DFT results

TiNb2CN2 (space group P-3m1, No. 164)
functional: HSE06 hybrid DFT
elastic constant C33: 543.4 GPa
elastic constant C44: 227.3 GPa
Poisson's ratio (Hill average): 0.236
longitudinal speed of sound in a polycrystal: 8.990 km/s
transverse speed of sound in a polycrystal: 5.286 km/s
elastic Debye temperature: 801.0 K

K5AuO2Se (space group P4/mmm, No. 123)
functional: DFT (PBEsol)
elastic constant C33: 71.42 GPa
elastic constant C44: 7.71 GPa
Poisson's ratio (Hill average): 0.297
longitudinal speed of sound in a polycrystal: 3.581 km/s
transverse speed of sound in a polycrystal: 1.923 km/s
elastic Debye temperature: 211.2 K

Cu3WAs2 (space group P-4m2, No. 115)
functional: DFT (PBEsol)
elastic constant C33: 286.9 GPa
elastic constant C44: 22.92 GPa
Poisson's ratio (Hill average): 0.379
longitudinal speed of sound in a polycrystal: 4.474 km/s
transverse speed of sound in a polycrystal: 1.973 km/s
elastic Debye temperature: 272.5 K

PdCo2InSb (space group P3m1, No. 156)
functional: DFT (PBEsol)
elastic constant C33: 252.7 GPa
elastic constant C44: 55.97 GPa
Poisson's ratio (Hill average): 0.327
longitudinal speed of sound in a polycrystal: 4.830 km/s
transverse speed of sound in a polycrystal: 2.447 km/s
elastic Debye temperature: 324.9 K

InAlPAs (space group R3m, No. 160)
functional: r2SCAN meta-GGA
elastic constant C33: 141.6 GPa
elastic constant C44: 34.04 GPa
Poisson's ratio (Hill average): 0.271
Vickers hardness (empirical estimate): 5.883 GPa
longitudinal speed of sound in a polycrystal: 5.408 km/s
transverse speed of sound in a polycrystal: 3.030 km/s

Ta3Sb2 (space group R-3m, No. 166)
functional: DFT (PBEsol)
elastic constant C33: 222.3 GPa
elastic constant C44: 32.89 GPa
Poisson's ratio (Hill average): 0.354
longitudinal speed of sound in a polycrystal: 4.012 km/s
transverse speed of sound in a polycrystal: 1.908 km/s
elastic Debye temperature: 232.6 K

RuNi2Al3 (space group P4/mmm, No. 123)
functional: DFT (PBEsol)
elastic constant C33: 323.8 GPa
elastic constant C44: 116.8 GPa
Drude plasma energy (mean over directions): 5.237 eV
Drude plasma energy (in the basal plane): 5.855 eV
Drude plasma energy (along c): 3.703 eV
resistivity times mean free path, ρλ (mean over directions): 11.26 10⁻¹⁶ Ω m²

Ba2AgAuAs2 (space group P-6m2, No. 187)
functional: DFT (PBEsol)
elastic constant C33: 71.99 GPa
elastic constant C44: 29.58 GPa
Poisson's ratio (Hill average): 0.251
longitudinal speed of sound in a polycrystal: 3.651 km/s
transverse speed of sound in a polycrystal: 2.106 km/s
elastic Debye temperature: 233.2 K

Sr2NiZnN (space group P4/mmm, No. 123)
functional: HSE06 hybrid DFT
elastic constant C33: 136.7 GPa
elastic constant C44: 28.40 GPa
Poisson's ratio (Hill average): 0.330
longitudinal speed of sound in a polycrystal: 4.215 km/s
transverse speed of sound in a polycrystal: 2.125 km/s
elastic Debye temperature: 256.4 K

V2Ru (space group P-3m1, No. 164)
functional: HSE06 hybrid DFT
elastic constant C33: 390.9 GPa
elastic constant C44: 157.7 GPa
Poisson's ratio (Hill average): 0.305
longitudinal speed of sound in a polycrystal: 7.053 km/s
transverse speed of sound in a polycrystal: 3.733 km/s
elastic Debye temperature: 528.6 K

PbCd3S4 (space group I-42m)
functional: DFT (PBEsol)
elastic constant C33: 61.89 GPa
elastic constant C44: 5.57 GPa
highest zone-centre vibration of the computed cell: 280.4 cm⁻¹
Poisson's ratio (Hill average): 0.438
longitudinal speed of sound in a polycrystal: 3.504 km/s
transverse speed of sound in a polycrystal: 1.164 km/s

Mg4Rh2SnGe (space group P-6m2, No. 187)
functional: DFT (PBEsol)
elastic constant C33: 126.1 GPa
elastic constant C44: 45.99 GPa
Poisson's ratio (Hill average): 0.285
longitudinal speed of sound in a polycrystal: 5.231 km/s
transverse speed of sound in a polycrystal: 2.869 km/s
elastic Debye temperature: 362.7 K

SrLa3Al8 (space group P3m1, No. 156)
functional: DFT (PBEsol)
elastic constant C33: 90.74 GPa
elastic constant C44: 37.10 GPa
Poisson's ratio (Hill average): 0.254
longitudinal speed of sound in a polycrystal: 5.091 km/s
transverse speed of sound in a polycrystal: 2.924 km/s
elastic Debye temperature: 344.5 K

NbRu3Si2 (space group P4/mmm)
functional: DFT (PBEsol)
elastic constant C33: 397.1 GPa
elastic constant C44: 86.33 GPa
Drude plasma energy (mean over directions): 5.789 eV
Drude plasma energy (in the basal plane): 6.739 eV
Drude plasma energy (along c): 3.116 eV
resistivity times mean free path, ρλ (mean over directions): 9.213 10⁻¹⁶ Ω m²

CaLa2Te3 (space group P-3m1, No. 164)
functional: HSE06 hybrid DFT
elastic constant C33: 71.35 GPa
elastic constant C44: 41.39 GPa
Poisson's ratio (Hill average): 0.287
longitudinal speed of sound in a polycrystal: 3.793 km/s
transverse speed of sound in a polycrystal: 2.074 km/s
elastic Debye temperature: 214.1 K

BaMgAu2Ga (space group I-4m2)
functional: DFT (PBEsol)
elastic constant C33: 78.52 GPa
elastic constant C44: 25.68 GPa
Drude plasma energy (mean over directions): 4.728 eV
Drude plasma energy (in the basal plane): 5.162 eV
Drude plasma energy (along c): 3.712 eV
resistivity times mean free path, ρλ (mean over directions): 14.73 10⁻¹⁶ Ω m²

Ag3In (space group P-6m2, No. 187)
functional: r2SCAN meta-GGA
elastic constant C33: 134.7 GPa
elastic constant C44: 28.41 GPa
Poisson's ratio (Hill average): 0.377
longitudinal speed of sound in a polycrystal: 3.433 km/s
transverse speed of sound in a polycrystal: 1.527 km/s
elastic Debye temperature: 192.8 K

NaICl6 (space group R-3, No. 148)
functional: HSE06 hybrid DFT
elastic constant C33: 18.99 GPa
elastic constant C44: 5.33 GPa
Poisson's ratio (Hill average): 0.273
longitudinal speed of sound in a polycrystal: 2.392 km/s
transverse speed of sound in a polycrystal: 1.337 km/s
elastic Debye temperature: 143.2 K

LiTlGeF6 (space group P312, No. 149)
functional: LC-ωPBE
elastic constant C33: 45.07 GPa
elastic constant C44: 10.05 GPa
Poisson's ratio (Hill average): 0.313
longitudinal speed of sound in a polycrystal: 3.057 km/s
transverse speed of sound in a polycrystal: 1.595 km/s
elastic Debye temperature: 210.5 K

Ti3Zn2Al (space group P4/mmm, No. 123)
functional: DFT (PBEsol)
elastic constant C33: 166.7 GPa
elastic constant C44: 111.6 GPa
Drude plasma energy (mean over directions): 4.063 eV
Drude plasma energy (in the basal plane): 4.509 eV
Drude plasma energy (along c): 2.977 eV
resistivity times mean free path, ρλ (mean over directions): 10.02 10⁻¹⁶ Ω m²

WGa2 (space group R-3m)
functional: HSE06 hybrid DFT
elastic constant C33: 217.5 GPa
elastic constant C44: 96.66 GPa
Poisson's ratio (Hill average): 0.337
longitudinal speed of sound in a polycrystal: 4.557 km/s
transverse speed of sound in a polycrystal: 2.258 km/s
elastic Debye temperature: 296.1 K

SrLi6F8 (space group R-3, No. 148)
functional: DFT (PBEsol)
elastic constant C33: 85.83 GPa
elastic constant C44: 25.07 GPa
Poisson's ratio (Hill average): 0.307
longitudinal speed of sound in a polycrystal: 5.575 km/s
transverse speed of sound in a polycrystal: 2.945 km/s
elastic Debye temperature: 446.9 K

Y2HfAs3 (space group P-3m1, No. 164)
functional: HSE06 hybrid DFT
elastic constant C33: 165.1 GPa
elastic constant C44: 84.54 GPa
Poisson's ratio (Hill average): 0.223
longitudinal speed of sound in a polycrystal: 5.111 km/s
transverse speed of sound in a polycrystal: 3.050 km/s
elastic Debye temperature: 355.5 K

Mg2SSe (space group I-42d)
functional: DFT (PBEsol)
elastic constant C33: 64.69 GPa
elastic constant C44: 25.10 GPa
Poisson's ratio (Hill average): 0.359
longitudinal speed of sound in a polycrystal: 5.244 km/s
transverse speed of sound in a polycrystal: 2.462 km/s
elastic Debye temperature: 285.0 K

Ti6CO2 (space group P-31m)
functional: DFT (PBEsol)
elastic constant C33: 343.3 GPa
elastic constant C44: 67.62 GPa
Poisson's ratio (Hill average): 0.314
longitudinal speed of sound in a polycrystal: 7.870 km/s
transverse speed of sound in a polycrystal: 4.102 km/s
elastic Debye temperature: 595.3 K

Na6S2Se (space group I4/mmm, No. 139)
functional: PBEsol+U
elastic constant C33: 52.25 GPa
elastic constant C44: 16.76 GPa
Poisson's ratio (Hill average): 0.244
longitudinal speed of sound in a polycrystal: 4.844 km/s
transverse speed of sound in a polycrystal: 2.820 km/s
elastic Debye temperature: 323.5 K

WTiC2 (space group P-6, No. 174)
functional: DFT (PBEsol)
elastic constant C33: 529.1 GPa
elastic constant C44: 107.3 GPa
Poisson's ratio (Hill average): 0.388
longitudinal speed of sound in a polycrystal: 6.147 km/s
transverse speed of sound in a polycrystal: 2.630 km/s
elastic Debye temperature: 397.9 K

ScZrIn (space group P63/mmc, No. 194)
functional: HSE06 hybrid DFT
elastic constant C33: 164.4 GPa
elastic constant C44: 57.25 GPa
Poisson's ratio (Hill average): 0.292
longitudinal speed of sound in a polycrystal: 4.844 km/s
transverse speed of sound in a polycrystal: 2.624 km/s
elastic Debye temperature: 308.5 K

Co2Ge2Si (space group P-3m1)
functional: HISS
elastic constant C33: 343.7 GPa
elastic constant C44: 75.90 GPa
Poisson's ratio (Hill average): 0.415
longitudinal speed of sound in a polycrystal: 5.528 km/s
transverse speed of sound in a polycrystal: 2.102 km/s
elastic Debye temperature: 307.6 K

HfGaAl2 (space group P4/mmm, No. 123)
functional: HSE06 hybrid DFT
elastic constant C33: 156.9 GPa
elastic constant C44: 54.19 GPa
Poisson's ratio (Hill average): 0.285
longitudinal speed of sound in a polycrystal: 4.854 km/s
transverse speed of sound in a polycrystal: 2.660 km/s
elastic Debye temperature: 344.2 K

Ca2Pt3Au (space group R-3m, No. 166)
functional: DFT (PBEsol)
elastic constant C33: 224.5 GPa
elastic constant C44: 48.87 GPa
Poisson's ratio (Hill average): 0.313
longitudinal speed of sound in a polycrystal: 4.117 km/s
transverse speed of sound in a polycrystal: 2.146 km/s
elastic Debye temperature: 268.8 K

LaPdAs (space group I41md, No. 109)
functional: DFT (PBEsol)
elastic constant C33: 191.7 GPa
elastic constant C44: 31.60 GPa
Poisson's ratio (Hill average): 0.343
longitudinal speed of sound in a polycrystal: 4.384 km/s
transverse speed of sound in a polycrystal: 2.145 km/s
elastic Debye temperature: 255.9 K